PBEsol+D3(BJ) gives Ba4Cu3 (C2/m) a density of electronic states g(E) within roughly 0.4 eV on either side of the Fermi level of 0.867 states/eV per atom.

PBEsol predicts that Ag₃GaAl₂ (Pmmn) (remark: without LO-TO splitting) has a highest phonon wavenumber at q = 0 (without LO–TO splitting) of 267 cm^-1.

PBEsol predicts that the In₃GaP₂Sb₂(112̄0) surface (R3m) (thickness t = 10.8 Å) has a surface energy σ of 0.51 J/m^2.

LDA predicts that a neutral Sr vacancy (3-fold site) in orthorhombic Sr2Si (Pnma) (24-atom cell, Sr-rich) (remark: doubtful: it includes the strain energy of another functional's geometry) has an E_f of 2.66 eV.

r2SCAN predicts that Cs2WOBr2Cl3 (Fmm2) (remark: doubtful: the average over energy may be far from the value at the Fermi level itself, and can even change the other way) has a density of electronic states g(E) within roughly 0.4 eV on either side of the Fermi level of 0.288 states/eV per atom.

r2SCAN predicts that Pb substituting for Ga in CaZn3Ga (I4mm) (1 in 5) has a ΔE_sub of 0.45 eV.

r2SCAN predicts that Fe₂PdMn₆ (C2/m) (remark: not the ground state; doubtful) has a density of electronic states g(E) within roughly 0.4 eV on either side of the Fermi level of 0.800 states/eV per atom, a spin polarization around the Fermi energy of 17.53 % and a maximum local spin moment of 3.911 μ_B.

PBEsol gives Au substituting for Ge in alpha-PbO2-type GeO2 (Pbcn) (1 in 16) a total magnetic moment per cell of 1 μ_B and a maximum local spin moment of 0.383 μ_B.

r2SCAN+SOC gives the neutral tantalum vacancy (V_{Ta}) (site 1 of 2) in ZrTa₃C₄ (Pmmm) (relative to the pure elements, supercell of 32 atoms) (remark: doubtful) an E_f of 4.49 eV.

HSE06 predicts that a (101) slab of IrAuSn₄ (slab thickness ca. 11 Å, Miller indices {111} referred to the underlying cubic lattice) has a density of electronic states g(E) within roughly 0.2 eV on either side of the Fermi level of 0.329 states/eV per atom.

r2SCAN+D3(BJ)-ATM gives niobium substituting for aluminum (Nb_{Al}) in RuAl₂ (I4/mmm) (site fraction 1/18) a ΔE_sub of 1.89 eV.

SCAN gives Cs substituting for Ba (12-fold site) in Ba3Ti4O9 (R-3m) (1 in 6) (remark: doubtful: it includes the strain energy of another functional's geometry) a ΔE_sub of 2.09 eV.